DFT results

| Compound | System | Functional | Remark | Reactant adsorption energy (negative if bound) [eV] | Energy of reaction ΔEr (reactants and products both separated) [eV] | Energy of reaction ΔEr at the most favourable site studied (reactants and products both separated) [eV] | Energy of reaction with all products still adsorbed, relative to the isolated reactants [eV] | Desorption energy of the gas-phase product [eV] |
|---|---|---|---|---|---|---|---|---|
| α-cristobalite SiO2(101) with 4.9 single silanols per nm² | reaction O-H* + B(NMe2)3 → O-B(NMe2)2* + HNMe2 (first ligand exchange), 1.63 nm² cell | RPBE//r²SCAN+rVV10 | not checked against measurements | 0.37 | -0.08 | -0.09 | 0.79 | -0.87 |